Computed values

formula	symmetry	case	method	remark	result
Langmuir–Hinshelwood step WF6* + AlH3* → WF5* + AlH3F* on W(110)	-	-	harmonic transition-state theory on rev-vdW-DF2	this method missed its lab check on barriers; the path may rise further; only an estimate, as no saddle converged	log10 of the backward rate constant in s⁻¹ (300 °C, per site at unit coverages) -14.2
added Ru atom in a-SiBCN (8% H)	-	charge q = +2, E_F − E_VBM = E_g/2, mean of the per-cell minimum-energy sites	PBEsol on r2SCAN geometries	not checked against measurements; the glass is a bond-switching model; the guest binds to a flaw of the glass in some cells; the glass settled further in some cells; this method may prefer other sites	solution energy (against bulk Ru) 2.69 eV
Ta	Im-3m	randomly placed Sn atoms on Ta sites, 12.0 per 100 lattice sites, atoms at rest, averaged over directions	LDA + Kubo-Greenwood on PBEsol geometries	-	residual resistivity 77.2 μΩ cm; residual resistivity per defect concentration 6.4 μΩ cm per % of sites
baddeleyite (ZrO2)	-	complex formed by substitutional Ge on the Zr site and substitutional Nb on the Zr site, charge 0, spin 1/2, about C1 symmetry, nucleus: Nb with 7 O at 1.94 to 2.30 Å, part of the defect, 3.88 Å from the atom with the most spin	DFT-HSE06	this charge is never the stable one	net spin on the atom (in its Voronoi cell) 0.015 electrons; net d spin on the atom (in its PAW sphere) 0.015 electrons
α-quartz SiO2	-	complex formed by substitutional Zr on the Si site and substitutional Zr on the Si site, charge +1, spin 1/2, about C1 symmetry, nucleus: O with 1 Si at 1.62 Å and 1 Zr at 1.90 Å, 2.51 Å from the atom with the most spin	DFT-HSE06	-	net p spin on the atom (in its PAW sphere) 0.038 electrons
fluorite CaF2	-	complex formed by substitutional Y on the Ca site and a F vacancy, most favourable atomic arrangement for each defect charge	DFT-r2SCAN	the supercell may bias an open shell's anisotropy; not checked against measurements	slope of the formation energy with tensile biaxial strain in the (001) plane (charge +1, Fermi level at the valence band top) -6 meV/%; slope of the formation energy with tensile strain under uniaxial stress along [110] (charge +1, Fermi level at the valence band top) -2 meV/%
3C-SiC	F-43m, cubic	substitutional Sc on the Si site, total spin moment of 0 μB in the +1 charge state and 1 μB in the 0 charge state	DFT-r2SCAN	the spin is unsure; may be a broken-symmetry spin state; one charge would lose its carrier to a band; such barriers missed their lab check, and real ones can be far lower	classical capture barrier from the configuration-coordinate curves (hole capture at charge 0) 0.18 eV
hexagonal La2O3(0001), originally bare, after O-to-Cl substitution of 7.5 O per nm² at 2 Cl per replaced O	-	surface unit cell of 1.20 nm²	r2SCAN+rVV10	a rebuilt layer, which a real surface needn't reach; from a provisional projection	mean ICOHP of the intact back bonds to O before the modification (surface La bonded to 2 Cl of the added atoms) -3.64 eV; mean ICOHP of the intact back bonds to O after the modification (surface La bonded to 2 Cl of the added atoms) -4.14 eV
bixbyite In2O3	Ia-3	Mg on In's site next to Sn on In's site, charge +1, spin 1/2, on the In site with 6 O at a mean 2.18 Å and the In site with 6 O at a mean 2.19 Å, about C1 symmetry, nucleus: Mg with 6 O at 2.09 to 2.24 Å, part of the defect, 2.09 Å from the atom with the most spin	DD-PBE0 on HSE06 geometries	the isotropic part lacks core polarization	isotropic ²⁵Mg hyperfine coupling a 3.91 MHz; axial ²⁵Mg hyperfine coupling b (A∥ = a + 2b) -0.24 MHz
diamond (C)	-	complex formed by a Si substitutional and the vacancy, charge +1, spin 1/2, about C2h symmetry, nucleus: C with 4 C at 1.53 to 1.54 Å, 4.44 Å from the atom with the most spin, mean of 4 alike	PBEsol on HSE06 geometries	-	isotropic ¹³C hyperfine coupling a 2.03 MHz; axial ¹³C hyperfine coupling b (A∥ = a + 2b) 0.79 MHz; net spin on the atom (in its Voronoi cell) 0.005 electrons
nitrided SiO2 on Si0.75Ge0.25(110) coherently strained to Si	-	Si dangling bond (backed by three O) (charge +1; 5.7 Å into the amorphous SiO2 from the interface; nearest its centre are Si at 0.0 Å, O at 1.5 Å and O at 1.5 Å) in a stack	PBEsol on HSE06 geometries	atoms' shifts narrowly missed their lab check; one small model of the interface	initial-state Si 2p binding-energy shift caused by the defect (one atom 3.8 Å from the defect's centre) 0.62 eV; initial-state O 1s binding-energy shift caused by the defect (one atom 3.9 Å from the defect's centre) 0.58 eV
cubic BN	-	Mg interstitial, in the q = +2 charge state	HSE06 (partly with r2SCAN force constants) + T-matrix	not checked against measurements; the defect's scattering is probably a little low; a charged defect's resonance can depend on the cell's size; from a small supercell, whose images affect the defect strongly	lowest resonant phonon-scattering frequency (sharp or broad, from the scattering phase shifts) 9.8 THz
gas-phase ion-pair formation e⁻ + SbCl2(OiPr) → SbCl(OiPr)⁺ + Cl⁻ + e⁻	-	-	B2GP-PLYP-D3(BJ)//ωB97X-D3(BJ)	not checked against measurements	thermochemical threshold energy at 0 K 7.37 eV
HfC	Fm-3m, cubic	Ru diffusion via vacancies, substitutional on the Hf site, paired with V_Hf	DFT-r2SCAN	-	Bader charge of Ru (in the lowest state) 0.42 e; magnetic moment of Ru (in the lowest state) 0 μB; relaxation volume (in the lowest state) -3.7 Å³; shortest Ru-C distance (in the lowest state) 2.13 Å
adsorbed Sn cluster of size n = 6 on Si(111) whose top Si atoms each carry one H	-	lowest-energy isomer identified, without surface reaction	r2SCAN+rVV10	this method missed its lab check; the intact adatom is only metastable; rests on an intact structure that is metastable against reacting with the surface	energy to detach one atom as an isolated adatom 2.82 eV
a-GaZnO (Ga:Zn = 2:1)	-	O atom (bonded to 2 Ga and 1 Zn; 2.80 Å from the defect) at an O vacancy holding one H (charge +1; as H on metal; the missing O was bonded to 2 Ga and 1 Zn; nearest metals Ga at 2.1 Å, Zn at 2.4 Å, Ga at 2.5 Å, Ga at 2.6 Å and Zn at 3.2 Å)	LAK on r2SCAN geometries	such values missed their lab check; a learned potential made the glass	quadrupole coupling C_Q of ¹⁷O 5.47 MHz
adsorbate-free rutile-type GeO2(110)	-	ordered monolayer of the carboxylic acid C11H5F17O2 (R-COOH → RCOO* + H*, R = 1H,1H,2H,2H-perfluorodecyl, H* on a surface anion), coverage 2.24 molecules nm⁻², 2 per surface cell	BEEF-vdW on rev-vdW-DF2 geometries	not checked against measurements; sensitive to the slab's thickness	reaction energy per molecule (from the uncoated surface and the gas, negative if favourable) -2.47 eV
β-Si3N4	P6_3/m, hexagonal	substitutional Ag on the Si site, charge +1, spin 2, about Cs symmetry, nucleus: Ag with 4 N at 2.02 to 2.05 Å, part of the defect, 2.03 Å from the atom with the most spin	r2SCAN on HSE06 geometries	the ground state is unsure	net spin on the atom (in its Voronoi cell) 0.655 electrons
reaction of HF with Al(OH)2(H2O)–AsH2 (model compound for AlAs) that cleaves the Al–As linkage in aqueous solution	-	pathway with the entering group first bound to the metal, at 1 M etchant with 3 more explicit waters	ωB97M-V/SMD//B3LYP-D4	this method missed its lab check; includes the metal's uptake of water; the metal may hold too few waters	Gibbs energy of the product complex relative to the separated reactants (25 °C) -113.5 kJ/mol
substitutional Al at a Si site of the coincidence interface joining Si-terminated NiSi2(111) to N-terminated TiN(111)	-	areal solute density 1/0.88 nm⁻², commensurate 7:12 surface cells, θ = 10.9°, ε(TiN) = -2.8%, -2.8%	DFT-PBEsol	the same calculation in r2SCAN missed its lab check; an idealized interface, with no sites tried inside the TiN; the conductor would break within itself first; the fracture surfaces are metastable	Rice-Wang change in the work of separation per solute atom (negative if embrittling) (solute on the NiSi2 fracture surface) -0.05 eV
vapor-phase ligand metathesis of MoF5 with AlI3 giving MoF4I and AlFI2	-	-	PBE0-D3(BJ)//ωB97X-D3(BJ)	not checked against measurements	reaction enthalpy at 298 K -37.4 kJ/mol
single oxygen vacancy with an added NH unit near the amorphous Al2O3/amorphous SiO2 heterointerface	-	1.2 Å from interface 1 on the amorphous Al2O3 side	DFT-r2SCAN	one site in one model; a metastable level in HSE06; the glass itself may hold the carrier; the passivant doesn't stay bonded at the defect; the same calculation in HSE06 missed its lab check	transition level above valence band of amorphous Al2O3 (+2/+1) 0.32 eV; transition level above valence band of amorphous Al2O3 (+1/0) 0.42 eV
ordered Hf0.5Zr0.5O2	Pc, monoclinic	complex formed by substitutional Mg on the Hf site and substitutional Ti on the Hf site, ordered alloy, ground-state structure in each charge state	DFT-HSE06	not checked against measurements	lowest principal value of the elastic dipole (positive if it expands the crystal) (charge 0) -8.7 eV; middle principal value of the elastic dipole (positive if it expands the crystal) (charge 0) -3.3 eV; highest principal value of the elastic dipole (positive if it expands the crystal) (charge 0) 4.3 eV
Ti diffusion along the coincidence interface of Rh(111) with N-terminated TiN(111)	-	matched at 16:13 surface cells, rotated by 13.9°, TiN strained by -0.4% and -0.4%	DFT-r2SCAN	this method missed its lab check; an idealized interface	activation energy including any defect formation (along [-101]) 2.37 eV; activation energy including any defect formation (along [1-21]) 2.37 eV; activation energy in the easiest direction minus the bulk's -1.35 eV; activation energy in the easiest direction minus the bulk's, plus the segregation energy -2.59 eV
the reaction Ru(cyclo[CH2CHCHCHCHCH])(PhEt)* → Ru(PhEt)* + cyclo[CH2CHCHCHCHCH]* on Ru(0001)	-	PhEt: ethylbenzene	harmonic transition-state theory on RPBE//rev-vdW-DF2	only an estimate, as no saddle converged	log10 of the backward rate constant in s⁻¹ (300 °C, per site at unit coverages) -2.5
hydroxylated wurtzite ZnO(10-10), with 3.0 terminal OH, 3.0 bridging OH and 3.0 H2O per nm²	-	Si atom (in Cl5Si2; bonded to 3 Cl and Si) of the adsorbed product of the step O-H* + Si2Cl6 → O-Si(SiCl3)Cl2* + HCl (SiCl3 = trichlorosilyl), coverage 0.75 per nm²	PBEsol ΔSCF on r2SCAN+rVV10 geometries	its lab check passed, but had no case like this; the product may have lower forms	core-level Si 2p3/2 binding energy (from the vacuum level of the adsorbate-free surface, calibrated to one measured line) 107.48 eV
nitrogen-doped silicon (Fd-3m) with a substitutional dopant concentration of 2.3×10²⁰ cm⁻³ (0.463 at.%)	-	periodic doping, neutral charge state, lattice vectors held at pristine r2SCAN values, 3m symmetry at the dopant, SOC off	DFT-r2SCAN	not checked against measurements; another form is close in energy, and other methods may prefer it	shift of the valence band edge on doping (aligned at the host's cores) -0.005 eV; spectral weight kept by the valence band edge 93 %; share of the valence band edge on N 0.6 %; spin splitting of the valence band edge (minority minus majority) -0.011 eV; shift of the conduction band edge on doping (aligned at the host's cores) 0.001 eV; spectral weight kept by the conduction band edge 83 %
dissociation of adsorbed HCHO into adsorbed HCO and H on CO-precovered Rh(111) (9.9 CO per nm²)	-	1.01 nm² surface supercell	harmonic transition-state theory on rev-vdW-DF2	this method missed its lab check on clean surfaces' barriers; the barrier may be too high, as the path starts above the reactants' lowest state	log10 of the forward rate constant in s⁻¹ (200 °C) 7.7; log10 of the forward rate constant in s⁻¹ (300 °C) 8.5; log10 of the forward rate constant in s⁻¹ (400 °C) 9.0; log10 of the backward rate constant in s⁻¹ (300 °C, per site at unit coverages) 6.1
ZrO2 with the monoclinic P21/c structure and dual cation substitution by Ge (6.25%) and Sn (6.25%)	-	0 GPa, Zr28Ge2Sn2O64 quasirandom supercell, single configuration	r2SCAN+rVV10	not checked against measurements	shortest edge of the pseudocubic cell 5.122 Å; middle edge of the pseudocubic cell 5.133 Å; longest edge of the pseudocubic cell 5.369 Å
wurtzite AlN	P63mc	Os on Al's site, net spin 0 μB at charge +1 and 1 μB at charge 0	DFT-r2SCAN	such energies were too low in their lab check	vertical emission energy if radiative (electron capture at charge +1) 1.49 eV; vertical photoionization energy (electron release from charge 0) 2.97 eV; vertical emission energy if radiative (hole capture at charge 0) 1.94 eV; vertical photoionization energy (hole release from charge +1) 3.42 eV
a-InGaO (In:Ga = 1:2)	-	O atom (neighbours Ga at 1.79 Å (which has 4 O), Ga at 1.87 Å (4 O), Ga at 2.08 Å (5 O)), defect-free, melt-quenched sample 4, broadened by 1 eV, energy scale aligned to the experimental peak of ZnO	r2SCAN with half a core hole	not checked against measurements; a learned potential made the glass	peak cross-section of the O K-edge absorption (1st of 3 peaks) 1.01 Mb; peak cross-section of the O K-edge absorption (2nd of 3 peaks) 1.22 Mb; peak cross-section of the O K-edge absorption (3rd of 3 peaks) 0.58 Mb
reactant complex (RC) of the protolysis WOF4(g) + H2O2(g) → WO(OOH)F3(g) + HF(g)	-	2S+1 = 1	ωB97M-V//ωB97X-D3(BJ)	not checked against measurements	enthalpy at 298 K relative to the separated reactants -68.6 kJ/mol